Simulation summary

r2SCAN+rVV10 shifted to the HSE06 gap run on C14H13N3 in P-1 finished: absorption threshold for vertical transitions at α = 1 μm⁻¹ = 3.26 eV, calculated blueshift of the absorption onset from the bandgap = 0.00 eV, absorption threshold for vertical transitions at α = 10 μm⁻¹ = 3.30 eV, absorption coefficient at 589 nm from direct transitions = 0.00 per μm, ideal solar cell efficiency for a 0.5 μm thick absorber with direct absorption only = 2.5 %
r2SCAN shifted to the HSE06 gap run on Ra3Ir2H12 in P-3m1 finished: absorption threshold for vertical transitions at α = 1 μm⁻¹ = 4.48 eV, calculated blueshift of the absorption onset from the bandgap = 0.20 eV, absorption threshold for vertical transitions at α = 10 μm⁻¹ = 5.15 eV, absorption coefficient at 589 nm from direct transitions = 0.00 per μm, ideal solar cell efficiency for a 0.5 μm thick absorber with direct absorption only = 0.0 %
r2SCAN shifted to the HSE06 gap run on BaMgSbF7 in P21/c finished: absorption threshold for vertical transitions at α = 1 μm⁻¹ = 6.23 eV, calculated blueshift of the absorption onset from the bandgap = 0.05 eV, absorption threshold for vertical transitions at α = 10 μm⁻¹ = 6.37 eV, absorption coefficient at 589 nm from direct transitions = 0.00 per μm, ideal solar cell efficiency for a 0.5 μm thick absorber with direct absorption only = 0.0 %
r2SCAN+rVV10 shifted to the HSE06 gap run on CsGdMnSe3 in Cmcm finished: absorption threshold for vertical transitions at α = 1 μm⁻¹ = 3.15 eV, calculated blueshift of the absorption onset from the bandgap = 0.20 eV, absorption threshold for vertical transitions at α = 10 μm⁻¹ = 3.43 eV, absorption coefficient at 589 nm from direct transitions = 0.00 per μm, ideal solar cell efficiency for a 0.5 μm thick absorber with direct absorption only = 3.1 %
r2SCAN+U shifted to the HSE06 gap run on rutile-type VF2 finished: absorption threshold for vertical transitions at α = 1 μm⁻¹ = 4.69 eV, calculated blueshift of the absorption onset from the bandgap = 1.08 eV, absorption threshold for vertical transitions at α = 10 μm⁻¹ = 5.03 eV, absorption coefficient at 589 nm from direct transitions = 0.00 per μm, ideal solar cell efficiency for a 0.5 μm thick absorber with direct absorption only = 0.0 %
r2SCAN+U shifted to the HSE06 gap run on KCrF3 in P4/mmm finished: absorption threshold for vertical transitions at α = 1 μm⁻¹ = 3.92 eV, calculated blueshift of the absorption onset from the bandgap = 0.21 eV, absorption threshold for vertical transitions at α = 10 μm⁻¹ = 6.51 eV, absorption coefficient at 589 nm from direct transitions = 0.00 per μm, ideal solar cell efficiency for a 0.5 μm thick absorber with direct absorption only = 0.1 %
r2SCAN shifted to the HSE06 gap+SOC run on SrPbSiS4 in P21/m finished: absorption threshold for vertical transitions at α = 1 μm⁻¹ = 3.17 eV, calculated blueshift of the absorption onset from the bandgap = 0.25 eV, absorption threshold for vertical transitions at α = 10 μm⁻¹ = 3.38 eV, absorption coefficient at 589 nm from direct transitions = 0.00 per μm, ideal solar cell efficiency for a 0.5 μm thick absorber with direct absorption only = 2.8 %
r2SCAN shifted to the HSE06 gap run on KZn4SbO7 in P63mc finished: absorption threshold for vertical transitions at α = 1 μm⁻¹ = 2.91 eV, calculated blueshift of the absorption onset from the bandgap = 0.03 eV, absorption threshold for vertical transitions at α = 10 μm⁻¹ = 3.91 eV, absorption coefficient at 589 nm from direct transitions = 0.00 per μm, ideal solar cell efficiency for a 0.5 μm thick absorber with direct absorption only = 5.5 %